Task: estimate the r²SCAN+rVV10 result for MoF6 adsorbed on bare anatase TiO2(101) (coverage 0.86 per nm², intact) (remark: at best metastable, as a reacted form is lower in r2SCAN+rVV10).
Answer: Bader charge on the adsorbate (net, positive for electron loss) -0.25 e and ΔE_vac on adsorption 0.71 eV

Task: estimate the r²SCAN ΔSCF on r²SCAN+rVV10 geometries result for an O atom (in C5H13AlO; bonded to C and Al, and to Si of the surface) of reacted AlMe2(OiPr) (inserted into a surface Si-Si bond) on hydrogen-passivated Si(100)-2×1 surface with a single H on every dimer atom (adsorbed at a surface density of 0.85 × 10¹⁴ per cm²) (remark: not checked against measurements; other products may be lower).
Answer: O 1s core-level shift with respect to O bound to C and Al in gaseous dimethylaluminum isopropoxide 0.86 eV, initial-state part of the O 1s shift (relative to O bonded to C and Al in gaseous AlMe2(OiPr)) 2.75 eV and final-state (screening) part of the O 1s shift (relative to O bonded to C and Al in gaseous AlMe2(OiPr)) -1.89 eV

Q: What does RPBE ΔSCF on r²SCAN+rVV10 geometries give for a Co atom (bonded to H, 5 C and Co) of intact adsorbed dicobalt hexacarbonyl tert-butylacetylene on p(2×2)-O/Ir(111) (0.25 ML, fcc hollow) (adsorbed at a surface density of 0.98 × 10¹⁴ per cm²) (remark: its lab check passed, but had no case like this; its calibration, in a metal, may not carry over; at best metastable, as a reacted form is lower; less sure for a transition metal in a compound)?
A: The Co 2p3/2 BE (vs. EF, one-point calibration to experiment) is 780.34 eV.

Q: What does HSE06-D3(BJ)//r²SCAN+rVV10 give for a neutral C atom on P's site in H-covered 2×2 InP(001) surface (one hydrogen bonded to each dimer, in-plane cell area 1.39 nm²) (remark: r2SCAN+rVV10 missed its lab check; a carrier lies partly on the slab's underside)?
A: The segregation energy from the ninth atomic layer to the top atomic layer (a covered site) (negative if favourable) is -1.22 eV, the segregation energy from the ninth atomic layer to the top atomic layer (a threefold site next to one anion) (negative if favourable) is -0.64 eV, the segregation energy from the ninth atomic layer to the third atomic layer (negative if favourable) is -0.38 eV and the segregation energy from the ninth atomic layer to the seventh atomic layer (negative if favourable) is -0.11 eV.

Task: estimate the optB88-vdW//r²SCAN+rVV10 result for the reaction RuCp2 → C10H9Ru* + H* (by C-H scission, with the H going to the surface's N; RuCp2 = bis(cyclopentadienyl)ruthenium) at a full inhibitor layer of aniline (bound by aniline → C6H6N* + ½ H2; 4.5 per nm²) on bare TiN(100) (1.78 nm² cell) (remark: not checked against measurements; from a constrained structure, not a true saddle; its electronic state is in doubt).
Answer: activation barrier relative to the adsorbed state 4.90 eV

Task: estimate the r²SCAN+rVV10//rev-vdW-DF2 result for the bond scission of adsorbed Ru(OH) that gives RuO* and H* on ruthenium (0001) (remark: the same calculation in rev-vdW-DF2 missed its lab check).
Answer: barrier height from the adsorbed reactant to the transition state 1.30 eV

Q: What does HSE06 on r²SCAN geometries give for a Zn atom (bonded to 4 O; 3.82 Å from the defect) at an O vacancy (charge +2; the missing O was bonded to 2 In and 1 Ga; nearest metals In at 2.2 Å, Ga at 2.3 Å, In at 2.4 Å, In at 3.3 Å and Ga at 3.6 Å) in low-density a-InGaZnO4 model with ρ = 5.53 g·cm⁻³ (remark: such values missed their lab check; a learned potential made the glass)?
A: The nuclear quadrupole coupling constant C_Q of ⁶⁷Zn is 21.0 MHz.

Task: estimate the HSE06 (partly with r²SCAN force constants) + T-matrix and Boltzmann transport result for a substitutional Si impurity at the As site (Si_As) in zinc-blende aluminium arsenide in F-43m (charge state -1, free-carrier scattering neglected, defect concentration 1 × 10²⁰ cm⁻³) (remark: the same calculation in r2SCAN missed its lab check on dopants that give free carriers; the defect's scattering is probably a little low).
Answer: mean phonon-defect scattering rate τ⁻¹ at 0.5 THz from the force-constant perturbation VK alone 0.0014 ns⁻¹, mean phonon-defect scattering rate τ⁻¹ at 1 THz from the force-constant perturbation VK alone 0.025 ns⁻¹, mean phonon-defect scattering rate τ⁻¹ at 1.5 THz from the force-constant perturbation VK alone 0.14 ns⁻¹, mean phonon-defect scattering rate τ⁻¹ at 2 THz from the force-constant perturbation VK alone 0.68 ns⁻¹, mean phonon-defect scattering rate τ⁻¹ at 3 THz from the force-constant perturbation VK alone 15 ns⁻¹ and mean phonon-defect scattering rate τ⁻¹ at 4 THz from the force-constant perturbation VK alone 11 ns⁻¹

Q: What does PBE0-D3(BJ)//ωB97X-D3(BJ) give for the gas-phase ion-pair formation e⁻ + RuFCl2 → RuCl2⁺ + F⁻ + e⁻ (remark: not checked against measurements)?
A: The reaction threshold energy from thermochemistry at 0 K is 9.70 eV.

Task: estimate the r²SCAN+rVV10 result for lanthanum-doped Al0.67Sc0.33N, hexagonal BN-like polymorph with planarity enforced, 16.7% cation-site doping (epitaxially strained to the (0001) plane of the wurtzite phase at +1% biaxial strain, single Al24Sc16La8N48 SQS).
Answer: effective coordination number of nitrogen 3.3 and mean bond length around N 1.972 Å

Task: estimate the r²SCAN-D4//PBE0-D3(BJ) result for the gas-phase reaction Y(EtCp)3 + H2O → Y(EtCp)2(OH) + EtCpH (remark: not checked against measurements).
Answer: ΔH(298 K) of reaction 9.1 kJ/mol

Q: What does ωB97X-D3(BJ) give for the gas-phase ligand exchange Ir(MeCp)(cod) + Al(CH3)3 → Ir(CH3)(cod) + Al(MeCp)(CH3)2 (cod: 1,5-cyclooctadiene)?
A: The entropy of activation at 298 K with respect to the free reactants (singlet channel, 1 bar standard state) is -206.3 J/(mol K) and the zero-point energy of the singlet transition state relative to the separated reactants is 8.2 kJ/mol.

Task: estimate the rev-vdW-DF2 result for the band of the rock of CH3 bonded to C (mixed with the C-C stretch of CH3 bonded to C; rock of CH3 bonded to N; the lower in wavenumber of 2 such; 2 modes per cell) at the reacting site after the step O-H* + O-Hf(NEtMe)3* → (O)2Hf(NEtMe)2* + HNEtMe (earlier: Hf(NEtMe)4 binds at O-H and loses NEtMe as HNEtMe) on amorphous SiO2 with 4.1 OH per nm² (1.5 nm² cell) (remark: not checked against measurements; one small patch, and a learned potential made the glass; the product may have lower forms).
Answer: per-cell infrared absorption intensity for light polarized normal to the surface 40 km/mol

Task: estimate the r²SCAN on r²SCAN+rVV10 geometries result for an N atom (bonded to 2 C and Zr; one of 2 alike) of intact adsorbed ZrCp(NMe2)3 on a-HfO2 (6.7 OH/nm²) (adsorbed at a surface density of 0.84 × 10¹⁴ per cm²) (remark: one small patch, and a learned potential made the glass; a bond of the surface opens).
Answer: net Bader charge of the nitrogen atom in the ground state -1.25 e, N Bader charge (core-hole state, incl. hole charge) -1.21 e and Bader electron gain ΔN of the adsorbate in response to core ionization (overestimates the transferred charge) 0.13

Task: estimate the r²SCAN result for an O atom (neighbours Zn at 1.93 Å (which has 3 O), In at 2.03 Å (5 O), In at 2.06 Å (5 O); 2.8 Å from the defect) at interstitial H (charge -1; as H on metal; nearest metals Zn at 1.6 Å, Zn at 1.7 Å, Ga at 3.1 Å, In at 3.3 Å and In at 3.3 Å) in amorphous In-Ga-Zn oxide (In:Ga:Zn = 3:1:2) (remark: such values missed their lab check; a learned potential made the glass; usually not the lowest form at this charge).
Answer: electric quadrupole coupling constant C_Q of the O-17 nucleus 4.76 MHz and η (EFG) 0.60

Q: What does scalar-relativistic r²SCAN give for a free pair of neutral beryllium and sodium atoms (vs. Ecm, classical scattering on the repulsive part of V(r), lowest state found) (remark: not checked against measurements)?
A: The σm at 100 eV is 1.34 Å², the σm at 300 eV is 0.656 Å², the σm at 1000 eV is 0.222 Å² and the σm at 3000 eV is 0.0694 Å².

Q: What does HSE06 on r²SCAN geometries (VASP) give for Bi substituting for P at the (111) coherent twin boundary in gallium(III) phosphide in F-43m (rotation twin, q = 0, ΔE = E(defect at twin) − E(defect in bulk)) (remark: not checked against measurements)?
A: The site energy at 1.2 Å from the fault center toward the cation face (hexagonal stacking) is -0.039 eV and the site energy at 2.0 Å from the fault center toward the anion face (cubic stacking) is -0.008 eV.

Task: estimate the optB88-vdW//rev-vdW-DF2 result for the Langmuir–Hinshelwood reaction Ir(CH2CHCH2)3* + H* → Ir(CH2CHCH2)2* + CH3CHCH2* on the Si termination of IrSi(011) (axis convention b < a < c) (remark: this method puts whole depositions too far uphill).
Answer: ΔE_rxn (species adsorbed separately) -1.44 eV

Q: What does ωB97X-D3(BJ) give for gaseous GaMe(hfac) (name: (hexafluoroacetylacetonato)(methyl)gallium)?
A: The central atom–ligand distance d(Ga–C) is 1.923 Å, the central atom–ligand distance d(Ga–O) is 1.804 Å, the θ_min(C–Ga–O) is 127 °, the largest carbon–gallium–oxygen bond angle is 128 ° and the O–Ga–O angle is 105 °.

Q: What does rev-vdW-DF2 give for SiHI3 adsorbed on the Cu (111) facet (remark: some starts fell apart, so it may be short-lived)?
A: The minimum bond length from adsorbed-species iodine to surface copper is 2.83 Å, the maximum I-Si bond length within the adsorbate is 2.53 Å and the d_Si–H of the adsorbed species is 1.50 Å.

Q: What does LAK on r²SCAN geometries give for an O atom (bonded to 2 Ga; 3.69 Å from the defect) at interstitial H (charge -1; as a hydroxyl; nearest metals Ga at 2.4 Å, Ga at 2.5 Å, Ga at 2.5 Å, Ga at 2.6 Å and Ga at 2.7 Å) in amorphous Ga2O3 (remark: such values missed their lab check; a learned potential made the glass; metals trap two of the electrons, and in HSE06 such forms are almost never as stable as charge +1; includes a lasting rearrangement of the glass)?
A: The electric quadrupole coupling constant C_Q of the O-17 nucleus is 4.48 MHz.

Q: What does ωB97M-V//PBE0-D3(BJ) give for the gas-phase reaction Hf(MeCp)2Me(OMe) + H2O → Hf(MeCp)Me(OH)(OMe) + MeCpH (remark: not checked against measurements; the barrier from the reactants' complex may be much higher)?
A: The apparent enthalpy barrier of the single step at 298 K, relative to infinitely separated reactants is 81.2 kJ/mol, the Gibbs free energy of activation at 298 K and 1 bar (one step, relative to separated reactants) is 125 kJ/mol, the Gibbs free energy of activation at 500 K and 1 bar (one step, relative to separated reactants) is 157 kJ/mol and the Gibbs free energy of activation at 700 K and 1 bar (one step, relative to separated reactants) is 189 kJ/mol.

Q: What does HSE06 ΔSCF on r²SCAN geometries give for an amorphous oxide with a metal composition of In:Ga:Zn = 1:3:6 (no defects, quench #3) (remark: such values missed their lab check; a learned potential made the glass)?
A: The Δ[EB(O 1s) − EB(In 3d)] (mean binding energies, relative to crystalline In2O3) is 0.21 eV, the change in the site-averaged binding-energy spacing ΔEB(O 1s − Ga 2p) on going from crystalline β-Ga2O3 to the sample is -0.26 eV and the Δ[EB(O 1s) − EB(Zn 2p)] (mean binding energies, relative to crystalline ZnO) is -0.21 eV.

Q: What does r²SCAN-D4//ωB97X-D3(BJ) give for the dissociative (e,2e) reaction of gas-phase GeFI2 leading to neutral GeI2 and the F⁺ ion (remark: not checked against measurements)?
A: The reaction threshold energy from thermochemistry at 0 K is 21.12 eV.

Q: What does ωB97M-V//ωB97X-D3(BJ) give for the gas-phase fragmentation of OsOF3⁺ to O⁺ and neutral OsF3 (remark: not checked against measurements)?
A: The dissociation energy at 0 K is 8.24 eV.

Q: What does HSE06 (partly with r²SCAN force constants) + T-matrix and Boltzmann transport give for a substitutional Bi impurity at the In site (Bi_In) in zinc-blende indium(III) phosphide in F-43m (with 1 × 10²⁰ cm⁻³ of charge-neutral defects) (remark: the same calculation in r2SCAN missed its lab check; from a small supercell, whose images affect the defect strongly)?
A: The lattice thermal conductivity κL at 200 K is 28.9 W m-1 K-1, the lattice thermal conductivity κL at 400 K is 17.2 W m-1 K-1 and the lattice thermal conductivity κL at 600 K is 12.1 W m-1 K-1.

Task: estimate the r²SCAN ΔSCF on HSE06 geometries result for an O atom (bonded to 2 Si at 1.63 to 1.65 Å with an angle of 131°; 3.0 Å from the defect's centre; 0.9 Å into the amorphous SiO2 from the interface at the Si face (0001) of 4H-SiC) at a regular C-C bond with added H (charge -1; 0.5 Å into the 4H-SiC from the interface at the Si face (0001) of 4H-SiC) in a stack of SiO2/4H-SiC stack with (0001) and (000-1) interfaces (model 4) (remark: atoms' shifts narrowly missed their lab check; one small model of the interface; the named bond stays whole, and another breaks).
Answer: ΔBE(O 1s) vs. the interior mean of defect-free amorphous SiO2 -1.27 eV

Q: What does r²SCAN ΔSCF on r²SCAN+rVV10 geometries give for an N atom (bonded to N and O) of gaseous nitrous oxide (N2O) (one molecule in free space)?
A: The N 1s XPS binding energy on the vacuum scale with single-line experimental calibration is 412.60 eV, the N 1s binding energy shift relative to N bonded to 3 H in gas-phase NH3 is 7.08 eV, the initial-state contribution to the N 1s core-level shift relative to N bonded to 3 H in gas-phase NH3 is 6.80 eV and the N 1s final-state shift (screening part only) vs. N bonded to 3 H in NH3(g) is 0.28 eV.

Task: estimate the r²SCAN-D4/SMD//B3LYP-D4 with no outer waters result for the aqueous equilibrium [Al(H2O)6]³⁺ + C6H8N3O2⁻ ⇌ [Al(C6H8N3O2)(H2O)3]²⁺ + 3 H2O (ligand, in any protonation state: L-histidinate) (remark: the same calculation in ωB97M-V/SMD missed its lab check; the method's mean absolute error on like measurements is 8.8 log units).
Answer: log K for binding at 25 °C 25.2

Task: estimate the r²SCAN+rVV10 result for the reaction La* + F* + SiBr4(g) → LaBr* + SiFBr3(g) at a top La atom (originally bonded to 9 F) on LaF3(0001) surface (1.33 nm² surface cell) (remark: not checked against measurements).
Answer: ΔE_rxn for the ligand-uptake step -0.78 eV

Q: What does transition-state theory on r²SCAN+rVV10 give for the reaction Si-O + H2 → Si-H + H-O of one molecule with one Si-O bond in Si27C18O45H54 model of organosilicate glass (SiCOH) with a methyl-to-silicon ratio of 2:3 (representative scissile bond of 1.64 Å, attacked Si center bearing 3 O and 1 C, departing O 2-fold coordinated by Si with a bond angle of 134°) (remark: not checked against measurements; the glass is a bond-switching model; no tunnelling or back reaction)?
A: The log₁₀ A (pre-exponential factor A in s⁻¹, with zero-point correction, 900 °C) is 10.0.

Q: What does ωB97X-D3(BJ) give for the gas-phase insertion Si(CH3)3(N(CH3)2) + SiCl2 → CH3N(CH3)Si(CH3)2SiCl2CH3?
A: The Hirshfeld charge on the less positive Si at the reaction site in the product is 0.26 e and the Hirshfeld charge on the more positive Si at the reaction site in the product is 0.31 e.